Simulation summary

At the r2SCAN meta-GGA level, tetragonal lutetium niobate (LuNbO4) (space group No. 125) shows a volume of 11.7 Å³/atom.
According to DFT-LDA, orthorhombic InGaPBi (space group No. 17) has a volume of 27.3 Å³/atom.
At the HSE06 hybrid DFT level, Hf2InC (space group R3m) shows a volume of 17.7 Å³/atom.
At the r2SCAN meta-GGA level, trigonal MgCd2S2Te (space group No. 156) (P = 3 GPa) shows a volume of 26.2 Å³/atom.
According to DFT (PBEsol), tetragonal sodium aluminum vanadium oxide NaAlVO4 (space group No. 82) has a volume of 14.6 Å³/atom.
According to PET-OMat-S+D3(BJ) (machine-learned potential), cubic magnesium lutetium oxide MgLu2O4 (space group No. 227) has a volume of 13.4 Å³/atom.
According to SevenNet-0 (machine-learned potential), monoclinic La-Ir-Pd compound La2Ir2Pd (space group No. 12) has a volume of 22.4 Å³/atom.
According to HSE06 hybrid DFT, orthorhombic ordered RhCd0.5Hg1.5 (space group No. 65) (-1.5% [010] uniaxial strain) has a volume of 17.8 Å³/atom.
At the r2SCAN+D3(BJ)-ATM level, monoclinic Pd-Cu compound PdCu2 (space group No. 12) (-1.2% [100] uniaxial strain) shows a volume of 12.6 Å³/atom.
According to DFT-LDA, rhombohedral ordered In0.5Al0.5Te (space group No. 166) has a volume of 26.2 Å³/atom.
At the rSCAN level, HfNH (space group F-43m) shows a volume of 10.1 Å³/atom.
At the HSE06 hybrid DFT level, Ga3AlPN3 (space group Pm) (+0.8% uniaxial strain along [100]) shows a volume of 13.1 Å³/atom.
According to vdW-DF3-opt1, cubic Hf-Ru-Sn compound HfRuSn (space group No. 216) has a volume of 20.7 Å³/atom.
According to rSCAN, B2 cobalt aluminide has a volume of 11.3 Å³/atom.
According to DFT (PBEsol), monoclinic Nb-Ni-Pt compound NbNiPt (space group No. 15) (+1.5% (001) biaxial strain) has a volume of 14.5 Å³/atom.
At the DFT-LDA level, cubic Ag-Au-Sn compound AgAu4Sn (space group No. 216) shows a volume of 18.8 Å³/atom.
According to r2SCAN meta-GGA, orthorhombic yttrium indium gallium nitride YIn2Ga2N5 (space group No. 44) has a volume of 14.3 Å³/atom.
According to PET-OMAD-S (machine-learned potential), hexagonal Cd-Al compound Cd2Al (space group No. 189) has a volume of 20.1 Å³/atom.
At the r2SCAN+D3(BJ) level, monoclinic Hf3S5Se (space group No. 8) shows a volume of 22.9 Å³/atom.
At the PET-MAD-S 1.6 (machine-learned potential) level, tetragonal Ba-Mg-Cu-Ag compound Ba4Mg4CuAg3 (space group No. 107) shows a volume of 30.8 Å³/atom.
At the PET-OMat-S+D3(BJ) (machine-learned potential) level, rhombohedral B2PSb (space group No. 160) shows a volume of 14.6 Å³/atom.
According to r2SCAN meta-GGA, Ca4Ru (space group Pm-3m) has a volume of 34.6 Å³/atom.
According to DFT (PBEsol), rhombohedral Li-Mg-Zn-Al compound LiMg3Zn6Al2 (space group No. 160) has a volume of 16.3 Å³/atom.
According to DFT-LDA, trigonal titanium tantalum carbide Ti2TaC3 (space group No. 164) has a volume of 10.1 Å³/atom.
According to DFT-LDA, GaAl4P2As3 (space group I-4m2) (+1.5% uniaxial strain along [110]) has a volume of 21.4 Å³/atom.
According to OFR2, ZrAl3-type Pd3In (+1% (100) biaxial strain) has a volume of 15.8 Å³/atom.
According to BLYP+D3(BJ), tetragonal magnesium zinc oxide MgZn2O3 (space group No. 139) (P = 4.5 GPa) has a volume of 9.5 Å³/atom.
According to OFR2, orthorhombic Ti-Ru compound Ti2Ru (space group No. 63) has a volume of 15.0 Å³/atom.
At the r2SCAN meta-GGA level, cubic hafnium platinum boride HfPt3B (space group No. 221) shows a volume of 15.3 Å³/atom.
According to SCAN+rVV10, trigonal RbGaGeCl6 (space group No. 149) has a volume of 29.4 Å³/atom.
According to r2SCAN+rVV10, CoGaAl2 (space group Cmcm) has a volume of 13.7 Å³/atom.
At the DFT (PBEsol) level, tetragonal Al2B3N5 (space group No. 119) (P = 4 GPa) shows a volume of 7.4 Å³/atom.